Calculated properties

DFT (PBEsol) predicts that the (100) surface of FeCoB2 (space group Pmn21) (7.5 Å film) has an E<sub>vac</sub> − E<sub>F</sub> of 5.15 eV.

r2SCAN meta-GGA gives the (100) α-ThSi2-type SrSi<sub>2</sub> surface (film 4.4 angstroms in thickness) an E<sub>vac</sub> − E<sub>F</sub> of 2.81 eV.

DFT-LDA gives the (001) PtCu<sub>2</sub> surface (space group I4/mmm, No. 139) (film 4.9 angstroms in thickness) an E<sub>vac</sub> − E<sub>F</sub> of 4.73 eV.

PW91 predicts that the (110) AgSe surface (space group F-43m, No. 216) (film 14.8 angstroms in thickness) has an E<sub>vac</sub> − E<sub>F</sub> of 5.83 eV.

DFT (PBE) gives the (010) CrB-type YGe surface (film 21.5 angstroms in thickness) an E<sub>vac</sub> − E<sub>F</sub> of 2.60 eV.

DFT (PBE) gives the (100) IrPdGe surface (space group P4/nmm, No. 129) (film 9.7 angstroms in thickness) an E<sub>vac</sub> − E<sub>F</sub> of 4.91 eV.

DFT-LDA predicts that the (0001) Cu<sub>3</sub>Sn surface (space group P6<sub>3</sub>/mmc, No. 194) (film 4.3 angstroms in thickness) has an E<sub>vac</sub> − E<sub>F</sub> of 4.68 eV.

r2SCAN meta-GGA gives the (001) CoPdSi<sub>2</sub> surface (space group P2<sub>1</sub>, No. 4) (film 9.2 angstroms in thickness) an E<sub>vac</sub> − E<sub>F</sub> of 4.81 eV.

DFT (PBEsol) predicts that the (11-20) surface of ScCu2N2I (space group P-6m2) (4.8 Å film) has an E<sub>vac</sub> − E<sub>F</sub> of 4.65 eV.

DFT (PBE) predicts that a (110) film of ReRh (about 10 Å thick ({100} on the underlying cubic axes), with Pt for the outermost Rh) has an E<sub>vac</sub> − E<sub>F</sub> of 5.07 eV.

PBE+SOC predicts that the (100) epsilon-HfH<sub>2</sub> surface (space group I4/mmm, No. 139) (film 3.5 angstroms in thickness) has an E<sub>vac</sub> − E<sub>F</sub> of 3.02 eV.

r2SCAN+SOC predicts that the (110) ScTaRu<sub>2</sub> surface (space group Fm-3m, No. 225) (film 6.7 angstroms in thickness) has an E<sub>vac</sub> − E<sub>F</sub> of 4.36 eV.